Simulation summary

Task: estimate the HSE06 result for AsHf2SbTi2 in I4mm.
Answer: theoretical E_gap 0.0 eV

Q: What does DD-PBE0 give for YSc2In2N5 (yttrium scandium indium nitride) in Cm (+1.5% (001) biaxial strain)?
A: The theoretical E_gap is 2.0 eV.

Task: estimate the M06-SX result for BeCdO2 in Pmc21 (remark: doubtful: the cell isn't fully relaxed).
Answer: theoretical E_gap 3.0 eV

Task: estimate the r²SCAN+SOC result for intermetallic Ru2Ga3 in I4/mmm.
Answer: theoretical E_gap 0.0 eV